First-principles data

formula  symmetry  system  theory  calculated electronic band gap [eV]  lab value
triclinic HgGaAlTeS2Se  #1  -  HSE06  2.01  -
tetragonal CaPdTe (calcium palladium telluride)  #109  lattice fixed to that of SrPdTe  rSCAN  0.00  -
rhombohedral Cd4Zn3S6Se  #160  P = 3 GPa  r2SCAN0  2.80  -
tetragonal CaScTiPt2 intermetallic  #119  -  PBEsol+DMFT  0.00  -
orthorhombic Ca4Zn4SiGe3  #44  -  HSEsol  0.00  -
tetragonal LaZr2Ga2 intermetallic  #139  -  HSEsol  0.00  -
tetragonal TaNi4Al5 intermetallic  #123  -  PBEsol  0.00  -
K2CdTiO4  I-4  -  HSE06  4.53  -
tetragonal LaCo2Ge2 (lanthanum cobalt germanide)  #139  -  HSE12s+SOC  0.00  -
Pb2TiNbO6  P4/mmm  -  HISS  0.00  -
2H-germanium  -  -3% axial strain in the [1-100] direction  B3LYP  0.81  -
orthorhombic indium(II) sulfide  -  -  PBEsol+D3(BJ)  0.84  band gap 1.9 eV (orthorhombic)